interstitial H in amorphous InGaZnO4 of low density (4.75 g/cm³), mean over sites
functional: DFT (r2SCAN)
remark: a learned potential made the glass; not checked against measurements
lowest single-hop barrier (charge +1, the proton moves to another O): 0.74 eV

an interstitial H2 molecule in amorphous In-Zn oxide (In:Zn = 5:1), mean over sites beside voids
functional: HSE06 (relaxed in HSE06)
remark: a learned potential made the glass; not checked against measurements
lowest single-hop barrier (charge 0, from H2 to one H on metal and a hydroxyl): 0.71 eV
lowest single-hop barrier (charge 0, H2 moves to another place): 0.85 eV

doubly H-occupied O vacancy in amorphous indium gallium zinc oxide (In:Ga:Zn = 3:1:1), site mean
functional: hybrid DFT (HSE06)
remark: a learned potential made the glass; not checked against measurements
lowest single-hop barrier (charge 0, H moves among the metals): 0.62 eV
lowest single-hop barrier (charge 0, from two H on metals to one H on metal and a hydroxyl): 1.33 eV

doubly H-occupied O vacancy in amorphous indium gallium zinc oxide (In:Ga:Zn = 2:3:1), site mean
functional: hybrid DFT (HSE06)
remark: a learned potential made the glass; not checked against measurements
lowest single-hop barrier (charge 0, from two H on metals to one H on metal and a hydroxyl): 1.43 eV

interstitial hydrogen in amorphous indium gallium oxide (In:Ga = 1:1), site mean
functional: DFT (r2SCAN)
remark: a learned potential made the glass; not checked against measurements; in r2SCAN it would probably ionise first at some sites
lowest single-hop barrier (charge -1, H moves among the metals): 0.81 eV

interstitial H in amorphous In-Ga-Zn oxide (In:Ga:Zn = 1:2:1), mean over sites
functional: HISS
remark: a learned potential made the glass; not checked against measurements; in r2SCAN it would probably ionise first at some sites
lowest single-hop barrier (charge -1, H moves among the metals): 0.95 eV

interstitial hydrogen in amorphous indium zinc oxide (In:Zn = 1:1), site mean
functional: hybrid DFT (HSE06)
remark: a learned potential made the glass; not checked against measurements
lowest single-hop barrier (charge +1, the proton moves to another O): 0.71 eV

O vacancy in amorphous In–Ga–Zn–O with a cation ratio In:Ga:Zn of 1:4:1, site-averaged, N = 6, O-site neighbors: 3 Ga
functional: hybrid DFT (HSE06)
remark: a learned potential made the glass; not checked against measurements
lowest single-hop barrier (charge +2, the vacancy moves): 0.76 eV

O vacancy in amorphous In–Ga–Zn–O with a cation ratio In:Ga:Zn of 5:1:6, site mean
functional: DFT (r2SCAN)
remark: a learned potential made the glass; not checked against measurements
lowest single-hop barrier (charge +2, the vacancy moves): 0.50 eV

H_i in a-In-Ga-Zn-O (In:Ga:Zn = 2:1:3), site mean
functional: hybrid DFT (HSE06)
remark: a learned potential made the glass; not checked against measurements; only 10 of 28 sites gave a value; in r2SCAN it would probably ionise first at some sites; a larger cell would probably lower r2SCAN's barrier at most sites
lowest single-hop barrier (charge -1, from H on metal to a hydroxyl): 1.03 eV

O vacancy in amorphous In–Ga–Zn–O with a cation ratio In:Ga:Zn of 1:3:2, site mean
functional: hybrid DFT (HSE06)
remark: a learned potential made the glass; not checked against measurements
lowest single-hop barrier (charge +2, the vacancy moves): 0.64 eV

doubly H-occupied O vacancy in amorphous indium gallium zinc oxide (In:Ga:Zn = 2:1:1), site mean
functional: DD-PBE0
remark: a learned potential made the glass; not checked against measurements
lowest single-hop barrier (charge 0, H moves among the metals): 0.55 eV
lowest single-hop barrier (charge 0, from two H on metals to one H on metal and a hydroxyl): 1.03 eV

H_i in a-In-Ga-Zn-O (In:Ga:Zn = 2:2:1), avg. of 3 sites, 1 In + 1 Zn around the O of the OH group
functional: hybrid DFT (HSE06)
remark: a learned potential made the glass; not checked against measurements
lowest single-hop barrier (charge +1, the proton moves to another O): 0.70 eV

interstitial hydrogen in amorphous indium gallium oxide (In:Ga = 1:5), site mean
functional: HISS
remark: a learned potential made the glass; not checked against measurements
lowest single-hop barrier (charge +1, the proton moves to another O): 0.88 eV